Q: What does DD-PBE0 on HSE06 geometries give for the Ti_Zr-C_O complex in baddeleyite (ZrO2) (charge +1, spin 1/2, on the O site with 3 Zr at a mean 2.09 Å, about C1 symmetry, nucleus: Zr with 7 O at 2.03 to 2.38 Å, 3.16 Å from the atom with the most spin) (remark: hardly checked against measurements for such a metal; this charge is never the stable one; the isotropic part is numerically unsure by about 3 MHz; the isotropic part lacks core polarization)?
A: The ⁹¹Zr isotropic hyperfine coupling constant is -9.79 MHz.